W2RhB2 [P4/mbm] by DFT-r2SCAN => absorption of a small sphere in water (400 to 700 nm) 8.8 μm²/μm³, absorption of a small sphere in water (700 to 1350 nm) 4.3 μm²/μm³
Cs<sub>3</sub>LaBi<sub>2</sub>O<sub>6</sub> [P-3m1, trigonal] by r2SCAN+rVV10 => electron density of states mass 3.9 m_e, effective density of conduction states at 300 K 1.9e+20 per cm³, distance to the next conduction band 0.00 eV, hole mass 2.2 m_e, hole density of states mass 5.2 m_e, effective density of valence states at 300 K 2.9e+20 per cm³
ScZrPd<sub>2</sub>Zn<sub>2</sub> [P-3m1, trigonal] by DFT-r2SCAN => field gradient Vzz (Zn) 8.29 ×10²¹ V/m², field gradient's asymmetry (Zn) 0.00, quadrupole coupling size (Zn) 24.4 MHz, highest NQR line (Zn) 7.33 MHz
half-Heusler TiPdSn [F-43m, cubic] by DFT-r2SCAN => distance to the next valence band 0.00 eV
Na<sub>2</sub>MgGeSe<sub>4</sub> [I-42m, tetragonal] by DFT-r2SCAN => formation energy -1.0 eV/atom
LuAsSe [Pnma, orthorhombic] by DFT-r2SCAN => wavelength (dip in reflectance) 420 nm, reflectance (dip in reflectance) 29 %
Fe<sub>3</sub>(SO<sub>4</sub>)<sub>4</sub>·2H<sub>2</sub>O [P2<sub>1</sub>/c, monoclinic] by DFT-HSE06 => calculated band gap 1.1 eV
Cs<sub>2</sub>InCrCl<sub>6</sub> [Fm-3m, cubic] by r2SCAN+U+rVV10 => mean electron effective mass 3.00 m_e
MnV<sub>2</sub>Cl<sub>6</sub> [C2/m, monoclinic] by DFT-HSE06 => calculated band gap 3.7 eV
MnV5O12 [C2] by r2SCAN+U shifted to the HSE06 gap => refractive index at long wavelengths 2.72, electronic permittivity 7.37, refractive index at 589 nm 1.78, birefringence at long wavelengths 0.414, birefringence at 589 nm 0.386, onset of direct absorption at 1 per μm 1.04 eV
Y<sub>2</sub>Ni<sub>2</sub>Pt<sub>5</sub>Ga [P4/mbm, tetragonal] by DFT-r2SCAN => site moments (Ni) 0.25 μB
TlFeOsO<sub>6</sub> [P312, trigonal] by r2SCAN+U => magnetisation 0.34 T, spin polarisation at Fermi level -74 %
ZrAg<sub>4</sub>Zn<sub>5</sub> [P4/mmm, tetragonal] by DFT-r2SCAN => resistivity times mean free path along worst axis 16.0 ×10⁻¹⁶ Ω m²
Ta<sub>2</sub>MoTe<sub>6</sub> [C2/m, monoclinic] by r2SCAN+rVV10 => reflectance (450 nm) 40 %, reflectance (550 nm) 40 %, reflectance (633 nm) 38 %, reflectance (650 nm) 37 %
Na<sub>6</sub>CuF<sub>8</sub> [I4/mmm, tetragonal] by DFT-r2SCAN => energy above hull 14 meV/atom, cohesive energy 3.89 eV/atom, density 3.06 g/cm³
Cs<sub>2</sub>BeTiTe<sub>4</sub> [Fddd, orthorhombic] by r2SCAN+rVV10 => energy above hull 0.0 meV/atom, cohesive energy 3.53 eV/atom, density 4.49 g/cm³, formation energy with spin-orbit coupling -0.978 eV/atom